Calculated properties

Task: estimate the r2SCAN+rVV10 result for Pb substituting for In in InGaSe2 [Pmma] (1 in 8) (remark: doubtful).
Answer: net spin magnetization integrated over the cell 0.111 Bohr magnetons and highest spin moment of any atom 0.014 Bohr magnetons

Task: estimate the r2SCAN meta-GGA result for the point defect V_Sc× (next to 6 Br) in Sc₇NiBr₁₂ [R3̄] (supercell of 40 atoms).
Answer: net spin magnetization integrated over the cell 1 Bohr magnetons and highest spin moment of any atom 0.048 Bohr magnetons

Task: estimate the GGA-PBEsol result for the point defect V_Cl× (site 2 of 2) in KLaIn₂Cl₆ [R3] (supercell of 30 atoms).
Answer: net spin magnetization integrated over the cell 1 Bohr magnetons and highest spin moment of any atom 0.158 Bohr magnetons

Task: estimate the HSE06 hybrid DFT result for a neutral Ni vacancy in MgNiO3 [R-3] (40-atom cell).
Answer: net spin magnetization integrated over the cell 4 Bohr magnetons and highest spin moment of any atom 0.728 Bohr magnetons

Task: estimate the r2SCAN+rVV10 result for the point defect Au_Pd in MnFe₃PdNi [Pm] (1 out of 6) (remark: doubtful: a reported test of magnetic order or of stability may not show what is said of it).
Answer: net spin magnetization integrated over the cell 81.43 Bohr magnetons and highest spin moment of any atom 3.660 Bohr magnetons

Task: estimate the SOGGA11 result for the point defect Cd_Al (site 2 of 3) in ScIn₂Al₃N₆ [Cm] (1 out of 9).
Answer: net spin magnetization integrated over the cell 0.992 Bohr magnetons and highest spin moment of any atom 0.182 Bohr magnetons

Q: What does r2SCAN+rVV10 give for Al substituting for Sn in Cd2SnO4 [Pbam] (1 in 4)?
A: The net spin magnetization integrated over the cell is 1 Bohr magnetons and the highest spin moment of any atom is 0.183 Bohr magnetons.

Q: What does r2SCAN meta-GGA give for a substitutional vanadium impurity at the hafnium site in a sheet of HfTaS₂Se₂ (1 out of 6)?
A: The net spin magnetization integrated over the cell is 1.053 Bohr magnetons and the highest spin moment of any atom is 2.097 Bohr magnetons.

Task: estimate the r2SCAN+D3(BJ)-ATM result for the point defect Cl_O (3-fold site) in Y₂ScAlO₆ [C2/m] (1 out of 36).
Answer: net spin magnetization integrated over the cell 1 Bohr magnetons and highest spin moment of any atom 0.099 Bohr magnetons

Q: What does r2SCAN meta-GGA give for Cd substituting for V in LaVO4 [P21/c] (1 in 4)?
A: The net spin magnetization integrated over the cell is 3 Bohr magnetons and the highest spin moment of any atom is 0.843 Bohr magnetons.

Q: What does r2SCAN meta-GGA give for the point defect Sb_Ag in AgAlS₂ [P3m1] (1 out of 9)?
A: The net spin magnetization integrated over the cell is 2 Bohr magnetons and the highest spin moment of any atom is 0.394 Bohr magnetons.

Q: What does GAM give for the point defect Pd_V in scheelite-type ScVO₄ [I4₁/a] (1 out of 4)?
A: The net spin magnetization integrated over the cell is 0.999 Bohr magnetons and the highest spin moment of any atom is 0.228 Bohr magnetons.

Task: estimate the GGA-PBEsol result for Nb substituting for W in WN2 [Fd-3m] (1 in 8) (remark: doubtful).
Answer: net spin magnetization integrated over the cell 0.142 Bohr magnetons and highest spin moment of any atom 0.012 Bohr magnetons

Task: estimate the GGA-PBEsol result for the point defect Clᵢ× in Na₂PbMnCl₆ [R3] (supercell of 30 atoms).
Answer: net spin magnetization integrated over the cell 14 Bohr magnetons and highest spin moment of any atom 4.371 Bohr magnetons

Task: estimate the MS0 result for the point defect Cl_O (site 3 of 3) in double perovskite La₂ZnTiO₆ (1 out of 24).
Answer: net spin magnetization integrated over the cell 1 Bohr magnetons and highest spin moment of any atom 0.802 Bohr magnetons

Q: What does r2SCAN meta-GGA give for Nb substituting for Hf in BaHfS3 [Cmmm] (1 in 6)?
A: The net spin magnetization integrated over the cell is 1 Bohr magnetons and the highest spin moment of any atom is 0.549 Bohr magnetons.

Task: estimate the r2SCAN meta-GGA result for the point defect Zr_Li× (site 2 of 2) in Rb₂Li₂ZrTe₄ [C2] (supercell of 36 atoms).
Answer: net spin magnetization integrated over the cell 1 Bohr magnetons and highest spin moment of any atom 0.227 Bohr magnetons

Q: What does GGA-PBEsol give for the point defect As_O (site 3 of 4) in CaGa₄O₇ [C2/c] (1 out of 14)?
A: The net spin magnetization integrated over the cell is 1 Bohr magnetons and the highest spin moment of any atom is 0.368 Bohr magnetons.

Q: What does r2SCAN meta-GGA give for Ti substituting for Mg in NiAs-type MgTe [P63/mmc] (1 in 36)?
A: The net spin magnetization integrated over the cell is 2 Bohr magnetons and the highest spin moment of any atom is 1.669 Bohr magnetons.

Q: What does r2SCAN meta-GGA give for H substituting for O (site 1 of 3) in Sr2Zr3O8 [C2/m] (1 in 16)?
A: The net spin magnetization integrated over the cell is 1 Bohr magnetons and the highest spin moment of any atom is 0.189 Bohr magnetons.

Task: estimate the mTASK result for the point defect In_Sn in BaB₂SnO₆ [R3̄] (1 out of 4).
Answer: net spin magnetization integrated over the cell 1 Bohr magnetons and highest spin moment of any atom 0.093 Bohr magnetons

Task: estimate the r2SCAN meta-GGA result for S substituting for Te in RbGdTe4 [P4/nbm] (1 in 16).
Answer: net spin magnetization integrated over the cell 28 Bohr magnetons and highest spin moment of any atom 7.087 Bohr magnetons

Task: estimate the r2SCAN+D3(BJ) result for the point defect V_Na× (6-fold site) in Na₃InP₂O₈ [C2/m] (supercell of 42 atoms) (remark: doubtful: the moment doesn't fit the electron count, so bands are partly filled on this k-mesh).
Answer: net spin magnetization integrated over the cell 0.877 Bohr magnetons and highest spin moment of any atom 0.077 Bohr magnetons

Task: estimate the TASK result for the point defect V_Sc× in ScInGaN₃ [C2/m] (supercell of 24 atoms).
Answer: net spin magnetization integrated over the cell 3 Bohr magnetons and highest spin moment of any atom 0.503 Bohr magnetons

Task: estimate the optPBE-vdW result for the point defect Tiᵢ× in ordered Zr₀.₂₅Ti₀.₇₅O₂ [P4̄m2] (supercell of 48 atoms) (remark: doubtful: the moment doesn't fit the electron count, so bands are partly filled on this k-mesh).
Answer: net spin magnetization integrated over the cell 1.241 Bohr magnetons and highest spin moment of any atom 0.212 Bohr magnetons

Q: What does GGA-PBEsol give for the point defect O_F in Li₂TiF₆ [P3̄1m] (16.7% O substitution)?
A: The net spin magnetization integrated over the cell is 1 Bohr magnetons and the highest spin moment of any atom is 0.784 Bohr magnetons.

Q: What does GGA-PBEsol give for Cr substituting for In in delafossite AgInO2 [R-3m] (1 in 7)?
A: The net spin magnetization integrated over the cell is 2.972 Bohr magnetons and the highest spin moment of any atom is 2.479 Bohr magnetons.

Q: What does r2SCAN+D4 give for the point defect N_O (3-fold site) in Sr₂InSbO₆ [C2/m] (1 out of 18)?
A: The net spin magnetization integrated over the cell is 1 Bohr magnetons and the highest spin moment of any atom is 0.715 Bohr magnetons.

Task: estimate the Hartree-Fock result for the point defect Hᵢ× in CaInCl₃ [Cmcm] (supercell of 30 atoms).
Answer: net spin magnetization integrated over the cell 1 Bohr magnetons and highest spin moment of any atom 0.379 Bohr magnetons

Task: estimate the r2SCAN meta-GGA result for the point defect Ca_Na in NaSc₂BiO₆ [R3] (1 out of 4) (remark: doubtful).
Answer: net spin magnetization integrated over the cell 0.926 Bohr magnetons

Q: What does HSE12s give for the point defect Te_Br in a sheet of LuOBr (12.5% Te substitution) (remark: doubtful)?
A: The net spin magnetization integrated over the cell is 1 Bohr magnetons and the highest spin moment of any atom is 0.602 Bohr magnetons.

Q: What does r2SCAN meta-GGA give for the point defect Ti_V in HfV₂WO₁₀ [P4] (1 out of 4)?
A: The net spin magnetization integrated over the cell is 1 Bohr magnetons and the highest spin moment of any atom is 0.312 Bohr magnetons.